Calculated properties

Formula; Symmetry; Case; Theory; Remark; Result
amorphous 1:3:6 indium-gallium-zinc oxide; -; O atom (bonded to 1 In, 1 Ga and 2 Zn at 1.92 to 2.17 Å), quenched structure 8, no defects; r2SCAN meta-GGA; "such values missed their lab check; a learned potential made the glass"; "C_Q(¹⁷O) -2.00 MHz; EFG tensor asymmetry 0.18"
an extra Nb atom in amorphous ZrB2; -; relaxed from the largest voids, mean over sites; r2SCAN meta-GGA; "not checked against measurements; a learned potential made the glass"; solution energy with respect to elemental bulk Nb 0.22 eV
Al2O3/cation-terminated In0.5Ga0.5As(001); -; "O atom (bonded to 3 Al at 1.76 to 1.84 Å; 3.4 Å from the defect's centre; 2.3 Å into the amorphous Al2O3 from the interface) at a Ga dangling bond (backed by two As and one O) with added F (charge 0; 0.1 Å into the In0.5Ga0.5As from the interface) in a stack"; HSE06 ΔSCF; "atoms' shifts narrowly missed their lab check; one small model of the interface; the alloy is an ordered stand-in"; ΔBE (O 1s, same atom, with defect minus without) -0.06 eV
α-cristobalite SiO2(101) surface with 4.9 single silanol groups/nm²; -; "reaction O-Ge(OMe)3* + Se(SiMe3)2 → O-Ge(OMe)2(Se(SiMe3))* + SiMe3(OMe) (ligand swap with a co-reactant; following O-H* + Ge(OMe)4 → O-Ge(OMe)3* + MeOH; the grafted Ge is bonded to one O of the surface), A_cell = 1.63 nm²"; HSE06-D3(BJ)//r2SCAN+rVV10 with a ωB97M-V cluster correction; not checked against measurements; "activation energy from the adsorbed state 0.94 eV; TS energy relative to isolated reactants 0.20 eV; activation barrier for the reverse reaction, starting from the adsorbed products 1.72 eV; overall energy barrier including desorption (largest rise from any state to a subsequent one) 0.94 eV"
zinc indium gallium oxide (ZnInGaO4); R3m; As on the O site, ordered cell, site: O, coordination: 1 Ga + 3 Zn, defect charge: 0, unpaired electrons: 1, directional avg.; HSE06 (partly with r2SCAN force constants) + T-matrix and Boltzmann transport; "the same calculation in r2SCAN missed its lab check; leaves out scattering by the defect's spin or reorientation; the real, disordered material conducts heat much less well"; "defect density threshold for 10% suppression of κph at room temperature 6.9e+18 cm^-3; defect density threshold for 50% suppression of κph at room temperature 1.5e+20 cm^-3"
lead telluride (PbTe); Fm-3m; mode I cleavage on (111), interlayer spacing 1.89 Å at the cut, Te termination on one face and Pb on the other; r2SCAN meta-GGA; -; "unrelaxed separation energy at an opening displacement of 1.05 Å 0.750 J m⁻²; unrelaxed separation energy at an opening displacement of 1.4 Å 1.085 J m⁻²; unrelaxed separation energy at an opening displacement of 1.9 Å 1.467 J m⁻²; unrelaxed separation energy at an opening displacement of 2.6 Å 1.773 J m⁻²; unrelaxed separation energy at an opening displacement of 3.6 Å 1.950 J m⁻²"
monoclinic ZrO2; -; Cl on the O site adjacent to Sc on the Zr site, charge +2, at a 3-fold site of O, C1 symmetry, atom: the defect's Cl, with 1 O, 1 Sc and 2 Zr as neighbours; PBEsol at r2SCAN's lattice; -; Einstein frequency along the stiffest axis (all other atoms fixed) 326 cm⁻¹
ferroelectric orthorhombic HfO2; -; Ti on the Hf site adjacent to a vacancy on the O sublattice, charge -1, spin 1/2, on the O site with 4 Hf at a mean 2.18 Å, about C1 symmetry, nucleus: Ti with 6 O at 1.99 to 2.56 Å, part of the defect and with the most spin; r2SCAN on HSE06 geometries; "not checked against measurements; the electron may be partly the host's own"; ⁴⁷Ti QCC 32.3 MHz
fluorinated rutile TiO2(110), with 5.2 terminal F and 5.2 bridging F per nm²; -; C atom (bonded to 3 H and O) of intact adsorbed MeOH, coverage 0.87 per nm²; r2SCAN ΔSCF on r2SCAN+rVV10 geometries; "not checked against measurements; one of several forms of this termination; the surface is metastable, as it has a lower form"; "C 1s XPS chemical shift from C bound to 3 H and one O in gaseous methanol 0.43 eV; initial-state part of the C 1s shift (relative to C bonded to 3 H and O in gaseous MeOH) 1.94 eV; final-state (screening) part of the C 1s shift (relative to C bonded to 3 H and O in gaseous MeOH) -1.51 eV"
O-deficient site (V_O) with 2 F added, close to the a-HfO2/a-InGaZn4O7 interface; -; 1.8 Å into the a-HfO2 from interface 1; HSE06 hybrid DFT; "one site in one model; the defect moves or rebonds away from this site; a lower structure may be missing; not checked against measurements"; "binding energy (positive if bound) relative to 2 separate atoms of interstitial F 4.1 Å into the amorphous HfO2, Fermi level at the VBM of amorphous InGaZn4O7 0.19 eV; binding energy (positive if bound) relative to 2 separate atoms of interstitial F 4.1 Å into the amorphous HfO2, Fermi level at mid-gap of amorphous InGaZn4O7 0.19 eV"
amorphous 2:1:3 indium-gallium-zinc oxide; -; "Zn atom (bonded to 4 O and 1 H; to 4 O without the defect; 1.73 Å from the defect) at interstitial H (charge -1; as H on metal; nearest metals Zn at 1.6 Å, Zn at 1.7 Å, Ga at 2.5 Å, Zn at 2.5 Å and Ga at 3.0 Å)"; r2SCAN meta-GGA; "such values missed their lab check; a learned potential made the glass; usually not the lowest form at this charge"; "⁶⁷Zn quadrupolar coupling constant C_Q -19.1 MHz; EFG tensor asymmetry 0.76"
gaseous MnO2F; -; name: fluorodioxomanganese; binary-encounter-Bethe (BEB) theory on G0W0 levels//ωB97X-D3(BJ); "not checked against measurements; a ground state's spin is unsure"; "total EI cross section (100 eV) 7.28 Å²; total EI cross section (200 eV) 6.68 Å²; total EI cross section (500 eV) 4.45 Å²; total EI cross section (1000 eV) 2.85 Å²"
Mo(CH2CHCHCH2)3* → Mo(CH2CHCHCH2)2(CH2CHCCH2)* + H* on Mo(110) precovered with 9.1 CO/nm²; -; slab cell with a surface area of 1.75 nm²; harmonic transition-state theory on r2SCAN+rVV10//rev-vdW-DF2; "the same calculation in rev-vdW-DF2 missed its lab check on clean surfaces' barriers; the program warned about an electronic state; includes a transfer of charge that depends on the cell, and is probably overstated; may be too fast, as any rise to the separated fragments isn't counted"; "log10(kf/s⁻¹) at 200 °C 4.7; log10(kf/s⁻¹) at 300 °C 5.8; log10(kf/s⁻¹) at 400 °C 6.6"
molybdenite (MoS2); P63/mmc; Nb on the Mo site adjacent to O on the S site, 2H polytype, at the measured lattice, charge -1, Cs symmetry, local vibrational mode: the highest of 4; DFT (PBEsol); -; vibrational frequency in the harmonic approximation 538 cm⁻¹
bare buckled-dimer Ge(100)-p(2×2) surface; -; band of the antisymmetric C-H stretch of CH3 bonded to Si (6 modes per cell) at the reacting site after the step SiMe3(NMe2) → SiMe3* + NMe2*, 1.3 nm² per periodic cell; DFT (PBEsol); "not checked against measurements; the product may have lower forms; rough, from few k-points"; total in-plane IR intensity per cell (both components added) 22 km/mol
diffusion of the pair of substitutional Ni and a vacancy on Si sites in bulk C11b WSi2; -; -; RPBE; not checked against measurements; activation barrier for migration 0.47 eV
2H-WSe2 (P63/mmc) with Br on 1.56% of the Se sites (5.0×10²⁰ cm⁻³); -; bulk layered crystal, periodic array of neutral dopants, at the undoped r2SCAN+rVV10 lattice, no spin-orbit coupling; LAK on r2SCAN+rVV10 geometries; the same calculation in HSE06 missed its lab check; "computed band gap change of the undoped host at the same electron concentration in a jellium background 0.001 eV; optical effective mass of the undoped host with the same number of electrons added in a jellium background 0.556 m₀; intraband plasma frequency of the pure host at equal electron doping with a homogeneous neutralizing background 1.12 eV"
adsorbate-free AlN(10-10); -; ordered monolayer of the carboxylic acid C12H24O3 (R-COOH → RCOO* + H*, R = 11-hydroxyundecyl, H* on a surface anion); BEEF-vdW on rev-vdW-DF2 geometries; this kind of calculation missed its lab check; packing density with the lowest energy per molecule among 2.59, 3.24 and 4.32 3.24 molecules/nm²
Si on Hf's site near the interface of HfO2/SiO2 on Si(001); -; 0.1 Å into the amorphous SiO2 from interface 3, the second interface of SiO2 with HfO2, at a site bonded to 7 O, Fermi level at the VBM of Si, against Si and hcp Hf; HSE06 hybrid DFT; "one site in one model; includes a wider rearrangement of the stack; a hybrid's energy for a metal is a doubtful reference; not checked against measurements"; defect formation energy in charge state 0 3.13 eV
gaseous SiMe2(NEtMe); -; name: (ethylmethylamido)dimethylsilicon; binary-encounter-Bethe (BEB) theory on G0W0 levels//ωB97X-D3(BJ); not checked against measurements; electron ionization (EI) cross-section peak energy 70 eV
the reaction HCOOH* → COOH* + H* on Ru(0001) precovered with 1.3 cod per nm²; -; 1.59 nm² cell, cod: 1,5-cyclooctadiene; harmonic transition-state theory on r2SCAN+rVV10//rev-vdW-DF2; "the same calculation in rev-vdW-DF2 missed its lab check on clean surfaces' barriers; any barrier to entering the layer is left out"; log10(reaction probability per collision from the gas) at 300 °C, site blocking by the layer ignored 0.0
amorphous indium gallium oxide with an atomic In:Ga ratio of 1:1; -; "In atom (with a share of the trapped electrons; neighbours O at 2.11, 2.15, 2.15, 2.26 and 2.47 Å; nearest metal Ga at 3.06 Å; 2.13 Å from the defect) at an O vacancy (charge 0; the missing O was bonded to 3 In and 1 Ga; nearest metals Ga at 1.6 Å, In at 2.1 Å, In at 2.3 Å, In at 2.6 Å and In at 3.2 Å)"; LAK ΔSCF on r2SCAN geometries; "not checked against measurements; a learned potential made the glass"; In 3d core-level binding energy shift relative to the In average in the defect-free film -0.33 eV
SiO2 on Si0.75Ge0.25(001) strained to Si; -; "O atom (bonded to 2 Si at 1.62 to 1.66 Å with an angle of 129°; 5.2 Å from the defect's centre; 0.8 Å into the amorphous SiO2 from the interface) at interstitial H (charge 0; spin moment 1 μB; 0.9 Å into the amorphous SiO2 from the interface) in a stack"; r2SCAN ΔSCF on HSE06 geometries; "atoms' shifts narrowly missed their lab check; one small model of the interface; the alloy is an ordered stand-in; the mean of any spin-split line"; O 1s XPS peak shift toward higher binding energy from the average position inside the amorphous SiO2 before the defect is introduced -1.20 eV
ligand redistribution Al(CH3)2Cl(g) + SiF4(g) → Al(CH3)ClF(g) + SiF3CH3(g); -; -; PW6B95-D3(BJ)//ωB97X-D3(BJ); not checked against measurements; activation enthalpy at 298 K relative to the separated reactants on the singlet surface 33.5 kJ mol⁻¹